formula  case  method  remark  result
amorphous Al$_{2}$O$_{3}$ with 7.2 OH/nm²  reaction MoCl5 → MoCl4* + Cl* at a full inhibitor layer of hexanethiol (bound by HexSH + OH* → C6H13S* + H2O; 4.5 per nm²), surface cell area 1.11 nm²  HSE06-D3(BJ)//r2SCAN+rVV10  not checked against measurements; a surface atom is drawn up, over an unknown barrier; one patch of a glass that a learned potential made; the slab has a lower form  energy of the adsorbed products relative to the separated reactants 0.51 eV
bare Mo(110)  reaction Mo(CO)6 → Mo(CO)5* + CO* at a full inhibitor layer of trimethoxy(phenyl)silane (bound by SiPh(OMe)3 → SiC9H13O3* + ½ H2; 1.3 per nm²), less one molecule per cell,, 1.54 nm² cell  optB88-vdW//r2SCAN+rVV10  not checked against measurements  energy of the adsorbed products relative to the separated reactants -5.53 eV
amorphous HfO2 with 6.7 OH per nm²  reaction O-H* + HfCl4 → O-HfCl3* + HCl at a full inhibitor layer of acetylacetone (enol) (bound by Hacac + OH* → C5H7O2* + H2O; 3.3 per nm²), 1.19 nm² cell  HSE06-D3(BJ)//r2SCAN+rVV10  not checked against measurements; one patch of a glass that a learned potential made  energy of the adsorbed products relative to the separated reactants -0.76 eV; ΔE, separated reactants → separated products -0.26 eV
surface reaction MoNF(ads) → MoN(ads) + F(ads) on the Mo/N-terminated (001) plane of β-Mo$_{2}$N  -  rev-vdW-DF2  this method puts whole depositions too far uphill  reaction energy relative to isolated adsorbed species, without coadsorbate interactions 0.73 eV
reaction Ru(cymene)(chd)* → Ru(cymene)* + chd* on Ru(0001)  chd: 1,3-cyclohexadiene, cymene: p-cymene  optB88-vdW//rev-vdW-DF2  this method puts whole depositions too far uphill  reaction energy relative to isolated adsorbed species, without coadsorbate interactions -2.50 eV
fluorosilicate glass (SiOF) with 7% F (modelled as Si36F8O68)  reaction Si-O + HF → Si-F + H-O of one molecule with one Si-O bond, at one 1.63 Å bond picked as typical, with the attacked Si bonded to 4 O, and the leaving O to 2 Si at an angle of 130° to the bond  PBE0-D3(BJ) on r2SCAN+rVV10 geometries  the same calculation in r2SCAN+rVV10 missed its lab check on reaction energies; the glass is a bond-switching model  reaction energy ΔE referenced to the isolated molecule and the bare glass, negative if favorable -0.04 eV
Ta(CH$_{3}$)$_{3}$Cl$_{2}$* dissociation to Ta(CH$_{3}$)$_{2}$Cl$_{2}$* + CH$_{3}$* on TaSi$_{2}$(10-12)-Si  -  RPBE//rev-vdW-DF2  this method puts whole depositions too far uphill; the surface itself rearranges  reaction energy relative to isolated adsorbed species, without coadsorbate interactions -1.20 eV
a-Si$_{3}$N$_{4}$ surface at coverages of 4.3 nm⁻² for NH$_{2}$ and 4.3 nm⁻² for NH  etch step (*N)2(*NH)SiF + H2O(g) → (*N)(*NH)SiF(OH) + *NH (H2O breaking the Si-N back bond (to *N)), at the silicon atom that originally has one 1.61 Å Si-F bond and 1.70, 1.78 and 1.82 Å Si-N bonds, losing the 1.82 Å bond, 1.16 nm² per cell  HSE06-D3(BJ)//r2SCAN+rVV10  not checked against measurements; its edge-sharing tetrahedra may be unusually reactive; one patch of a glass that a learned potential made; one site of one small amorphous model; the surface is metastable, as it has a lower form  product energy relative to the separated reactants -1.95 eV
amorphous SiCN:H with a hydrogen content of 39 at.% (simulation cell Si$_{36}$N$_{22}$C$_{28}$H$_{54}$)  reaction Si-N + H2S → Si-SH + H-N of one molecule with one Si-N bond, one bond picked for low E$_{TS}$, r = 1.77 Å, attacked Si coordination: 2 N + 2 C, leaving N coordination: 1 H + 2 Si at 116°/118° to the bond  PBE0-D3(BJ) on r2SCAN+rVV10 geometries  the same calculation in r2SCAN+rVV10 missed its lab check on reaction energies; the glass is a bond-switching model; the attacked bond doesn't fully break  reaction energy ΔE referenced to the isolated molecule and the bare glass, negative if favorable -0.56 eV
decomposition of adsorbed TaBr$_{2}$ to adsorbed TaBr and adsorbed Br on the nitrogen-terminated (10-11) face of ε-TaN  -  RPBE//rev-vdW-DF2  this method puts whole depositions too far uphill  reaction energy relative to isolated adsorbed species, without coadsorbate interactions -0.39 eV
BH$_{3}$ + F → BH$_{2}$ + HF reaction with all species adsorbed on Ir(111)  -  r2SCAN+rVV10//rev-vdW-DF2  not checked against measurements  reaction energy relative to isolated adsorbed species, without coadsorbate interactions 0.21 eV
W(110) with 5.3 Cl per nm² on its terrace  etch step *WCl3 + *Cl → WCl4(g) (the W is an adatom, and takes Cl from the terrace), 1.13 nm² cell  r2SCAN+rVV10  not checked against measurements; a structure isn't fully relaxed  reaction energy to the adsorbed product in its most stable configuration found -0.02 eV